ordered In0.25Al0.75P (space group P-43m, no. 215), Si replacing Al (Si_{Al}), ordered phase of the alloy / r2SCAN with HSE06 band edges (remark: this method missed its lab check) / most positive stable charge state 1 e / lowest stable charge state 0.00 e
ordered Mg0.125Zn0.875Se (space group F-43m, no. 216), Au replacing Mg (Au_{Mg}), ordered phase of the alloy / DD-RSH-CAM (remark: this method missed its lab check) / most positive stable charge state 1 e / lowest stable charge state -1 e
B1 PbS, N replacing S (N_{S}) / r2SCAN+rVV10 with HSE06 band edges (remark: this method missed its lab check) / most positive stable charge state 0.00 e / lowest stable charge state -1 e
Mg3CdTe4 (space group P-43m), interstitial Au, an ordered alloy / r2SCAN+rVV10 with HSE06 band edges (remark: a lower state may be missing) / most positive stable charge state 1 e / lowest stable charge state -1 e
ordered Sc0.125Al0.875N (space group Cm, no. 8), vanadium replacing Sc, ordered phase of the alloy / r2SCAN with HSE06 band edges (remark: this method missed its lab check) / most positive stable charge state 2 e / lowest stable charge state -1 e
ordered Mg0.5Zn0.5O (space group Pmc2_1, no. 26), Co replacing Mg (Co_{Mg}), ordered phase of the alloy / HSE06 (remark: this method missed its lab check) / most positive stable charge state 1 e / lowest stable charge state 0.00 e
Zn4SeS3 (space group P-43m), Pb on Zn's site, an ordered alloy / DD-RSH-CAM / most positive stable charge state 2 e / lowest stable charge state 0.00 e
CdTe, Cl replacing Te (Cl_{Te}) / HSE06 (remark: this method missed its lab check) / most positive stable charge state 1 e / lowest stable charge state 0.00 e
La substituting for Mo in free-standing monolayer 2H-MoSe2 / dielectric-dependent range-separated hybrid r2SCAN (remark: a further charge may be stable; a charge is only barely stable) / maximum stable charge state 1 e / most negative stable charge state -2 e
rock-salt PbSe (space group Fm-3m), K on Pb's site / HSE06 (remark: this method missed its lab check) / most positive stable charge state 0.00 e / lowest stable charge state -1 e
low quartz (SiO2), S replacing O (S_{O}) / HSE06 (remark: the carriers may be the host's own; a charge may not be stable) / most positive stable charge state 2 e
ordered AlSb0.5As0.5 (space group P-4m2, no. 115), Mn interstitial (Mn_{i}), ordered phase of the alloy / DD-RSH-CAM (remark: a lower state may be missing; a further charge may be stable; this method missed its lab check) / most positive stable charge state 2 e / lowest stable charge state 0.00 e
stibnite Sb2S3 (space group Pnma, no. 62), Au replacing Sb (Au_{Sb}), 4c Wyckoff site, 6 S neighbors, mean distance 2.84 Å / r2SCAN+rVV10 with HSE06 band edges (remark: a charge may not be stable; a further charge may be stable) / most positive stable charge state 2 e
ferroelectric LiNbO3 (space group R3c, no. 161), Ba replacing Nb (Ba_{Nb}) / r2SCAN with HSE06 band edges / most positive stable charge state 3 e / lowest stable charge state -3 e
1T-HfS2 (space group P-3m1), interstitial Co / r2SCAN+rVV10 with HSE06 band edges (remark: a lower state may be missing; a further charge may be stable) / most positive stable charge state 2 e / lowest stable charge state -1 e
Al4Sb3As (space group P-43m), interstitial Fe, an ordered alloy / HSE06 (remark: a lower state may be missing; this method missed its lab check) / most positive stable charge state 1 e / lowest stable charge state 0.00 e
cubic La2O3 (space group Ia-3), interstitial F / r2SCAN with HSE06 band edges (remark: a lower state may be missing; the guest may have taken a host atom's site) / most positive stable charge state 1 e
Ge4SeS3 (space group P-1), I on S's site, an ordered alloy, on the 2i site with 3 Ge neighbours at a mean 2.43 Å / r2SCAN+rVV10 with HSE06 band edges (remark: a further charge may be stable; this method missed its lab check) / most positive stable charge state 1 e / lowest stable charge state 0.00 e
ordered Ga0.5Al0.5Sb (space group P-4m2, no. 115), Pb replacing Al (Pb_{Al}), ordered phase of the alloy / r2SCAN+rVV10 with HSE06 band edges (remark: this method missed its lab check) / most positive stable charge state 1 e / lowest stable charge state 0.00 e
ordered AlSb0.125As0.875 (space group F-43m, no. 216), Cd replacing Al (Cd_{Al}), site 16e of an ordered alloy, neighbours 3×As and 1×Sb, ⟨d⟩ = 2.49 Å / r2SCAN with HSE06 band edges (remark: a further charge may be stable; this method missed its lab check) / most positive stable charge state 0.00 e / lowest stable charge state -1 e
anatase (TiO2), Gd replacing Ti (Gd_{Ti}) / r2SCAN with HSE06 band edges (remark: a further charge may be stable; this method missed its lab check) / most positive stable charge state 2 e / lowest stable charge state -1 e
α-As2Se3, I replacing Se (I_{Se}), 4e Wyckoff site, 2 As neighbours, mean distance 2.43 Å / r2SCAN+rVV10 with HSE06 band edges (remark: a further charge may be stable; this method missed its lab check) / most positive stable charge state 1 e / lowest stable charge state 0.00 e
Ga7AlAs8 (space group F-43m), Te on As's site, an ordered alloy, on the 16e site with 4 Ga neighbours at a mean 2.46 Å / HSE06 (remark: a further charge may be stable; this method missed its lab check) / most positive stable charge state 1 e / lowest stable charge state 0.00 e
rhombohedral Sb2Te3 (space group R-3m), Sr on Sb's site / DD-RSH-CAM (remark: this method missed its lab check) / most positive stable charge state 0.00 e / lowest stable charge state -1 e